First-principles data

Task: estimate the r²SCAN+rVV10 result for a 3-atom Al cluster on monolayer h-BN (lowest form found, unreacted with the surface) (remark: this method missed its lab check).
Answer: E_b/n relative to isolated adatoms (positive = attractive) 1.23 eV, single-atom removal energy, referenced to an isolated adatom on the surface 2.12 eV, energy per atom above the bulk-metal reference 2.22 eV and E_b/n relative to isolated gas-phase atoms (positive = bound) 1.52 eV

Task: estimate the transition-state theory on HSE06-D3(BJ)//r²SCAN+rVV10 result for the reaction O-H* + Ru(dmpd)2 → O-Ru(dmpd)* + Hdmpd (Ru(dmpd)2 = bis(2,4-dimethylpentadienyl)ruthenium) at a full inhibitor layer of (dimethylamino)trimethylsilane (bound by SiMe3(NMe2) + H* → SiC3H9* + C2H7N; 0.7 per nm²) on methylated amorphous SiO2 with 2.8 Si-CH3/nm² and 1.4 OH/nm² (model of SiOCH) (at a gas pressure of 10 Pa, in a 1.45 nm² simulation cell) (remark: not checked against measurements; one patch of a glass that a learned potential made; the slab may have a lower form; with estimated vibrations).
Answer: log10 of the net turnover frequency in s⁻¹ at 150 °C, neglecting competing reactions -13.3, log10 of the net turnover frequency in s⁻¹ at 250 °C, neglecting competing reactions -11.0 and log10 of the net turnover frequency in s⁻¹ at 350 °C, neglecting competing reactions -9.4

Task: estimate the DFT (r2SCAN) result for a Zn atom (bonded to 4 O at 1.94 to 2.10 Å) in amorphous indium gallium zinc oxide with an atomic ratio of In:Ga:Zn = 1:3:2 (quenched structure 4, no defects) (remark: such values missed their lab check; a learned potential made the glass).
Answer: ⁶⁷Zn NMR quadrupolar coupling parameter C_Q 16.7 MHz and quadrupolar asymmetry parameter η_Q 0.47

Task: estimate the transition-state theory on optB88-vdW//r²SCAN+rVV10 result for (tert-butylimido)tris(dimethylamido)tantalum adsorbed on a full inhibitor layer of butanethiol (bound by BuSH → C4H9* + S* + ½ H2; 2.7 per nm²), less one molecule per cell, on clean W(110) (at a gas pressure of 10 Pa, in a 1.48 nm² simulation cell) (remark: not checked against measurements; the inhibitors move aside, over an unknown barrier; with estimated vibrations).
Answer: log10(equilibrium coverage) of the molecularly adsorbed species at 250 °C, as a fraction of sites and with reactions neglected -9.6

Q: What does r²SCAN+rVV10 give for the etch step (*Ge)2(*GeH)GeH + H2O(g) + NH3(g) → (*Ge)2(*GeH)Ge(OH) + H2(g) + NH3(g) (H2O replacing H, with NH3 as the proton's relay) on Ge(100)-(2×1), with one H on each dimer atom (1.28 nm² cell)?
A: The d(Ge–O) of the new bond in the product is 1.80 Å.

Q: What does r²SCAN-D4//ωB97X-D3(BJ) give for the gas-phase dissociative ionization e⁻ + Ni(MeCp)H → Ni(MeCp) + H⁺ + 2 e⁻ (remark: not checked against measurements)?
A: The thermochemical reaction threshold ΔE(0 K) is 16.81 eV.

Q: What does r²SCAN+rVV10 give for a shorted capacitor of wurtzite Al0.67Sc0.33N (0001) between Pt(111) electrodes (8 cation planes thick, ordered alloy with zigzag chains of the rarer cation, fcc Pt strained to fit the film, abrupt single-domain model, with 1/3 H added for each outermost cation at its top interface, polarized away from the top interface) (remark: not checked against measurements; includes any change in the interface's reconstruction)?
A: The energy change from the stoichiometric interface (relative to H2 at 0 K, uncorrected) is -0.55 eV per H added.

Q: What does RPBE//r²SCAN+rVV10 give for Cl/Cu(111) with 1.5 Cl atoms nm⁻² adsorbed on the originally clean surface (0.66 nm² slab cell) (remark: r2SCAN+rVV10 missed its lab check on level shifts)?
A: The work function is 4.75 eV and the work-function difference, modified minus unmodified surface is 0.09 eV.

Task: estimate the r²SCAN ΔSCF on r²SCAN+rVV10 geometries result for a surface Hf atom (bonded to 6 O, and to O of the adsorbate; 1.3 Å below the adsorbate-free surface's top heavy atom; one of 2 alike) beside intact adsorbed acetic acid on clean m-HfO2(-111) (adsorbate coverage of 0.76 per nm²) (remark: its lab check passed, but had no case like this; its calibration, in a metal, may not carry over; at best metastable, as a reacted form is lower; less sure for a transition metal in a compound).
Answer: Hf 4f7/2 BE (vs. E_vac of the adsorbate-free surface, one-point calibration to experiment) 21.61 eV

Q: What does transition-state theory with Eckart tunneling on ωB97M-V//ωB97X-D3(BJ) give for the gas-phase reaction Al(CH3CH(CH3)O)(CH3)2 + HOSiH2OSiH2OH → Al(OSiH2OSiH2OH)(CH3CH(CH3)O)(CH3) + CH4 (path: direct proton transfer from the second OH; second reactant: a molecular model of a pair of neighbouring silanols; surface modeled: silica) (remark: not checked against measurements; overstated, as the saddle lies below the reactants)?
A: The high-pressure-limit log₁₀(reaction efficiency per collision) at 100 °C is -2.0, the high-pressure-limit log₁₀(reaction efficiency per collision) at 200 °C is -3.3, the high-pressure-limit log₁₀(reaction efficiency per collision) at 300 °C is -4.2 and the high-pressure-limit log₁₀(reaction efficiency per collision) at 400 °C is -4.8.

Q: What does PBE0-D3(BJ)//ωB97X-D3(BJ) give for gaseous SiCl (name: chlorosilylidyne radical) (remark: this method's mean absolute error is over its lab check's limit)?
A: The adiabatic electron affinity (EA_a) is 1.30 eV.

Task: estimate the r²SCAN-D4/SMD//B3LYP-D4 result for the hydrolysis of the Si-Si bond in Si(OH)3-SiH3 (a cluster model of silicon) in aqueous solution (extra explicit H2O: 4, medium: pure water, mechanism: associative) (remark: this method missed its lab check).
Answer: largest free energy barrier at 25 °C measured from the reactants or any preceding minimum 84.2 kJ mol⁻¹ and log10 of the per-bond transition state theory rate in s⁻¹ at 25 °C in pure H2O -2.0

Q: What does rev-vdW-DF2//r²SCAN+rVV10 give for SiH2Cl2 adsorbed on bare α-Al2O3(0001) (coverage 0.73 per nm², intact) (remark: not checked against measurements; at best metastable, as a reacted form is lower in r2SCAN+rVV10)?
A: The electronic adsorption energy ΔE_ads, exothermic negative is -0.82 eV.

Q: What does DFT (r2SCAN) give for a Ga dangling bond (backed by two As and one O) near the interface of Al2O3 on cation-terminated In0.5Ga0.5As(001) (0.5 Å into the In0.5Ga0.5As from interface 2, the lower cation-terminated (001) face of In0.5Ga0.5As against Al2O3, total charge +1, reaction: Ga-H + H in a bond of the channel → bare Ga + H2) (remark: one path at one site in one model; the bonds that change differ from those named; only H's modes are counted; not checked against measurements)?
A: The vibrational zero-point term in the forward activation barrier for ¹H is -0.043 eV, the zero-point energy of the transition state minus that of the reactant state, with deuterium is -0.031 eV, the zero-point energy correction to the reverse barrier for hydrogen is -0.031 eV, the ZPE(transition state) − ZPE(final state) for deuterium is -0.022 eV, the zero-point energy correction to the reaction energy, with hydrogen is -0.012 eV and the ΔE_ZPE (reaction, D) is -0.008 eV.

Task: estimate the hybrid DFT (HSE06) result for free-standing 2H-WSe2 ML with Cr at one W site and an H atom adsorbed beside it (remark: the same atoms are lower as another defect; a hybrid suits the metal reservoir poorly; a lower bound, as the guest's own compounds aren't counted; not checked against measurements).
Answer: charge-neutral defect formation energy for tungsten-rich growth, with chromium from the body-centered cubic metal and hydrogen from H2 gas 1.96 eV and charge-neutral defect formation energy for selenium-rich growth, with chromium from the body-centered cubic metal and hydrogen from H2 gas 0.01 eV

Task: estimate the r²SCAN+rVV10 on rescaled r²SCAN geometries result for migration of the oxygen interstitial in iridium monosilicide (Pnma, #62) (remark: not checked against measurements; one hop wasn't confirmed by a DFT saddle, so a barrier may be higher).
Answer: [010] migration barrier ΔE_mig without zero-point vibrational energy (ZPVE) 0.29 eV and diffusion barrier along [010] with r2SCAN zero-point correction 0.27 eV

Q: What does DFT-PBEsol give for the open [11-2] step on the (111) surface of scandium trialuminide (L12 structure, unreconstructed, one layer high, from the vicinal (243) surface with terraces 8.6 Å wide, lowest-energy edge termination in PBEsol at midway chemical potentials, whose least coordinated atom is Sc with 6 neighbours, with 0.33 more Sc atoms per period than the crystal and its terraces would have, mean over the Sc atoms with 9 neighbours within 3.46 Å)?
A: The z − z_bulk (z along the outward normal of the vicinal surface) is -0.02 Å, the average bond length change relative to bulk is -0.7 % and the centre of the occupied d band (ε_d − E_F) is -1.46 eV.

Task: estimate the RPBE on r²SCAN+rVV10 geometries result for single Zn atom on freestanding pristine monolayer GaSe (remark: not checked against measurements).
Answer: ΔE‡ for passage through the sheet, relative to the landing site 2.43 eV

Q: What does r²SCAN+rVV10 give for tetragonal P42/nmc ZrO2 with Sc substituting 18.8% of the cation sites and charge-compensating vacancies on 4.69% of the O sites (fully relaxed, single Zr26Sc6O61 SQS) (remark: this method missed its lab check)?
A: The average clamped static dielectric constant is 29.4, the lowest principal clamped static permittivity ε^S is 24.0, the median principal value of the static relative permittivity tensor, constant strain is 30.6 and the ε_max^S (static, largest principal value) is 33.6.

Q: What does DD-PBE0 on HSE06 geometries give for the nitrogen–silicon complex (N_O–Si_Ga) in IGZO (P2/m, #10) (Ga and Zn ordered in rows, charge +1, spin 1/2, on the O site with 2 Ga and 2 Zn at a mean 2.03 Å, about C1 symmetry, nucleus: Ga with 4 O at 1.86 to 2.15 Å and 1 N at 1.99 Å, 1.99 Å from the atom with the most spin)?
A: The e²qQ/h for ⁶⁹Ga is 12.6 MHz and the net unpaired spin inside the atomic Voronoi polyhedron is -0.008 electrons.

Task: estimate the ωB97M(2)//PBE0-D3(BJ) result for the gas-phase reaction GaH2(NHtBu) → GaH + tBuNH2 (remark: not checked against measurements).
Answer: reaction enthalpy change, ΔH_rxn (298 K) 118.6 kJ mol⁻¹

Q: What does hybrid DFT (HSE06) give for a nitrogen-on-oxygen substitution in cubic indium(III) oxide (charge +3, spin 1, about C1 symmetry, nucleus: In with 5 O at 2.09 to 2.19 Å, 2.62 Å from the atom with the most spin) (remark: the isotropic part lacks core polarization)?
A: The ¹¹⁵In isotropic hyperfine constant is -37.8 MHz and the ¹¹⁵In dipolar hyperfine coupling T (A∥ = A_iso + 2T) is 4.12 MHz.

Task: estimate the PBE0-D3(BJ)//ωB97X-D3(BJ) result for the gas-phase reaction e + SrO → Sr⁺ + O + 2e (remark: not checked against measurements).
Answer: thermochemical reaction threshold ΔE(0 K) 9.85 eV

Task: estimate the a collision-limit estimate on ωB97M(2)//PBE0-D3(BJ) result for the gas-phase reaction TaCl4(NEtMe) → TaCl3(NEtMe) + Cl (remark: not checked against measurements).
Answer: log10(k∞,max/s⁻¹) at 200 °C -23.8, log10(k∞,max/s⁻¹) at 300 °C -16.7 and log10(k∞,max/s⁻¹) at 400 °C -11.8

Task: estimate the PBE0-D3(BJ)//ωB97X-D3(BJ) result for the protonolysis reaction TiI4 + CH3CH(CH3)OH → Ti(CH3CH(CH3)O)I3 + HI in the gas phase (remark: the same calculation in ωB97M-V missed its lab check on transition metals' reaction enthalpies).
Answer: enthalpy change from reactants to products at 298 K -30.8 kJ mol⁻¹

Task: estimate the HSE06 on r²SCAN geometries result for an extra Co atom in hydrogenated amorphous silicon nitride (SiN:H) with 20% H (mean over cells' lowest sites) (remark: not checked against measurements; the glass is a bond-switching model).
Answer: trap level E_t − E_v (+/0) 2.98 eV

Task: estimate the DFT (r2SCAN) result for an O atom (bonded to 3 Ga; 2.93 Å from the defect) at an O vacancy (charge 0; the missing O was bonded to 2 In and 1 Ga; nearest metals In at 1.8 Å, In at 2.3 Å, Ga at 2.6 Å, Ga at 3.0 Å and Ga at 3.3 Å) in amorphous indium gallium zinc oxide with an atomic ratio of In:Ga:Zn = 3:2:1 (remark: such values missed their lab check; a learned potential made the glass; it may ionize in a larger cell).
Answer: C_Q(¹⁷O) 4.28 MHz and quadrupolar asymmetry parameter η_Q 0.46

Task: estimate the transition-state theory on r²SCAN+rVV10 result for one Kr atom in Si42C10O64 model of amorphous silicon oxycarbide containing 9 at.% carbon and no hydrogen (closest guest–host pair Kr···O at 2.66 Å, in one cell's bottleneck, bounded by a ring of 9 Si plus 9 O and centred 2.46 Å from the nearest atom of the glass without the guest) (remark: not checked against measurements; the glass is a bond-switching model; uncertain by an order of magnitude or more; a real film may be far more permeable).
Answer: log10 permeability coefficient (mol m⁻¹ s⁻¹ Pa⁻¹) for that cell at 200 °C, dilute gas -23.7, log10 permeability coefficient (mol m⁻¹ s⁻¹ Pa⁻¹) for that cell at 400 °C, dilute gas -20.9 and log10 permeability coefficient (mol m⁻¹ s⁻¹ Pa⁻¹) for that cell at 900 °C, dilute gas -18.0

Task: estimate the r²SCAN on r²SCAN+rVV10 geometries result for one Ar atom in amorphous ZrO2 (at one cell's lowest site, centred 2.31 Å from the nearest atom of the undisturbed glass, closest contact Ar to O 2.50 Å) (remark: not checked against measurements; a learned potential made the glass; bonds of the glass change).
Answer: solution energy (relative to the free gas, negative if bound) 1.60 eV

Task: estimate the RPBE ΔSCF on r²SCAN+rVV10 geometries result for a C atom (in C4H4S; bonded to H and 2 C, and to Co of the surface; C-C 1.41 to 1.45 Å, C-surface Co 2.06 Å) of reacted thiophene (rearranged) on clean Co(0001) (adsorbate coverage of 1.19 per nm²) (remark: not checked against measurements; other products may be lower).
Answer: core-level C 1s binding-energy shift (relative to C bonded to H and 2 C in gaseous thiophene, after adding the adsorbate-free surface's work function) -1.46 eV

Task: estimate the PBEsol ΔSCF on HSE06 geometries result for an O atom (bonded to 2 Si at 1.61 Å with an angle of 158°; 5.4 Å into the amorphous SiO2 from the interface at the Si face (0001) of 4H-SiC) in a stack of model 3 of the polar SiO2/4H-SiC interfaces (remark: atoms' shifts narrowly missed their lab check; one small model of the interface).
Answer: O 1s binding energy shift relative to the average inside the amorphous SiO2 0.08 eV, O 1s XPS shift (initial-state part, referenced to the average peak position inside the amorphous SiO2 film) 0.00 eV and final-state (relaxation) component of the O 1s chemical shift referenced to the mean peak position inside the amorphous SiO2 0.08 eV

Q: What does PBE0-D3(BJ) give for gaseous Zr(nPr)4?
A: The Zr-C bond length (central atom to ligand) is 2.227 Å, the q(Zr) of the central atom, IAO is 1.44 e and the central-atom Zr charge from Bader charge analysis is 2.18 e.